Crystal  Symmetry  Theory  Result
C15 ZrCo₂  -  PBEsol  local spin moment on Zr 0.00 Bohr magnetons; local spin moment on Co 0.00 Bohr magnetons
Zr-Al compound Zr₃Al  Pm3̄m  RPBE  local spin moment on Zr 0.00 Bohr magnetons
Zr-Au compound ZrAu₂  I4/mmm  PBE  local spin moment on Zr 0.08 Bohr magnetons